{"formula": "hexagonal La₃Rh₂In₃", "sg": "P6̄2m", "xc": "PBEsol", "lowest optical phonon frequency at Γ (imaginary shown as negative) [cm^-1]": 60.92}
{"formula": "tetragonal Ag₂Cu₂TiTe₄", "sg": "I4̄2m", "case": "+1.5% biaxial strain parallel to (001), zero out-of-plane strain", "xc": "r2SCAN", "lowest optical phonon frequency at Γ (imaginary shown as negative) [cm^-1]": 44.13}
{"formula": "tetragonal InBSb₂", "sg": "P4̄m2", "case": "+1% strain applied along the [100] axis", "xc": "r2SCAN", "lowest optical phonon frequency at Γ (imaginary shown as negative) [cm^-1]": 27.68}
{"formula": "Au4Si", "sg": "I-42m", "xc": "PET-OMat-S (machine-learned potential)", "lowest optical phonon frequency at Γ (imaginary shown as negative) [cm^-1]": 26.07}
{"formula": "monoclinic Au₂MgSiSe₂Te₂", "sg": "C2", "xc": "PET-OMAD-S+D3(BJ) (machine-learned potential)", "lowest optical phonon frequency at Γ (imaginary shown as negative) [cm^-1]": 36.56}
{"formula": "tetragonal zirconium orthogermanate (ZrGeO₄)", "sg": "I4₁/amd", "case": "biaxial ε∥ = +0.5%, (001) plane", "xc": "r2SCAN", "lowest optical phonon frequency at Γ (imaginary shown as negative) [cm^-1]": 116.2, "average κL at 300 K [W m⁻¹ K⁻¹]": 13.98, "lattice contribution to the thermal conductivity normal to the c axis at 300 K [W m⁻¹ K⁻¹]": 13.02, "c-axis phonon thermal conductivity κph at T = 300 K [W m⁻¹ K⁻¹]": 15.91, "lattice thermal conductivity (κxx + κyy + κzz)/3 at 300 K with one isotope per element [W m⁻¹ K⁻¹]": 14.21}
{"formula": "monoclinic AgPbBi", "sg": "C2/m", "xc": "MACE-MPA-0 (machine-learned potential)", "remark": "doubtful: the cells may differ in a second way, such as a distortion that only some of them made, so their differences needn't come from the stated change", "lowest optical phonon frequency at Γ (imaginary shown as negative) [cm^-1]": 25.12}
{"formula": "CoIr7", "sg": "Fm-3m", "xc": "PBEsol", "lowest optical phonon frequency at Γ (imaginary shown as negative) [cm^-1]": 85.68}
{"formula": "hexagonal CsAcSe₂", "sg": "P6₃/mmc", "case": "lattice parameters set to CsAcS₂ values", "xc": "LDA", "lowest optical phonon frequency at Γ (imaginary shown as negative) [cm^-1]": 36.34, "average high-frequency dielectric constant": 5.634, "orientationally averaged refractive index in the long-wavelength limit": 2.374, "extraordinary minus ordinary refractive index": -0.141}
{"formula": "hexagonal Zr₃NiCu₂Al₃", "sg": "P6̄2m", "xc": "EAM (force field)", "lowest optical phonon frequency at Γ (imaginary shown as negative) [cm^-1]": 104.7}
{"formula": "rhombohedral Sr₂PtZn₃", "sg": "R3̄m", "xc": "PBEsol", "lowest optical phonon frequency at Γ (imaginary shown as negative) [cm^-1]": 68.87}
{"formula": "TiVCo2Bi2", "sg": "P-4m2", "xc": "PBEsol", "lowest optical phonon frequency at Γ (imaginary shown as negative) [cm^-1]": 49.74}
{"formula": "NiAs-type niobium(II) sulfide", "case": "biaxial ε∥ = -3%, (101̄0) plane", "xc": "PBEsol", "lowest optical phonon frequency at Γ (imaginary shown as negative) [cm^-1]": 161.3}
{"formula": "NbZrTa2Si2", "sg": "I4mm", "xc": "PET-OMAD-S (machine-learned potential)", "lowest optical phonon frequency at Γ (imaginary shown as negative) [cm^-1]": 122.5}
{"formula": "Sr3VBiO8", "sg": "R3m", "xc": "HISS", "lowest optical phonon frequency at Γ (imaginary shown as negative) [cm^-1]": -170.6}
{"formula": "tetragonal ditantalum silicide (Ta₂Si)", "sg": "I4/mcm", "case": "biaxial ε∥ = +3%, (001) plane", "xc": "PBEsol", "lowest optical phonon frequency at Γ (imaginary shown as negative) [cm^-1]": 105.0}
{"formula": "NiAs-type aluminium arsenide", "sg": "P6₃/mmc", "case": "biaxial ε∥ = +1.2%, (0001) plane", "xc": "LDA", "lowest optical phonon frequency at Γ (imaginary shown as negative) [cm^-1]": 162.2}
{"formula": "tetragonal FeRh₃Al₂", "sg": "P4/mmm", "xc": "r2SCAN", "lowest optical phonon frequency at Γ (imaginary shown as negative) [cm^-1]": 118.2}
{"formula": "tetragonal Cs₂K₂Mg₄SbAs₃", "sg": "I4mm", "case": "biaxial ε∥ = +0.75%, (001) plane", "xc": "HSE06", "lowest optical phonon frequency at Γ (imaginary shown as negative) [cm^-1]": 50.06}
{"formula": "cubic calcium difluoride (CaF₂)", "sg": "Fm3̄m", "case": "-1% strain applied along the [110] axis", "xc": "r2SCAN", "lowest optical phonon frequency at Γ (imaginary shown as negative) [cm^-1]": 257.5, "average high-frequency dielectric constant": 2.194, "orientationally averaged refractive index in the long-wavelength limit": 1.481, "measured": "unstrained CaF2 (Fm-3m): electronic permittivity 2.04; unstrained CaF2 (fluorite, Fm-3m): refractive index 1.41 (infrared window)"}
{"formula": "D03 Cu₃Al", "case": "biaxial ε∥ = +2%, (111) plane", "xc": "EAM (force field)", "lowest optical phonon frequency at Γ (imaginary shown as negative) [cm^-1]": 143.6}
{"formula": "tetragonal Sc₂ZrGaC", "sg": "P4/mmm", "xc": "MACE-MPA-0 (machine-learned potential)", "lowest optical phonon frequency at Γ (imaginary shown as negative) [cm^-1]": 106.3}
{"formula": "orthorhombic Hf₃CO₂", "sg": "Immm", "case": "biaxial ε∥ = -2%, (001) plane", "xc": "r2SCAN", "lowest optical phonon frequency at Γ (imaginary shown as negative) [cm^-1]": 106.0}
{"formula": "chalcopyrite ZnGeSb₂", "xc": "PBEsol", "lowest optical phonon frequency at Γ (imaginary shown as negative) [cm^-1]": 47.62}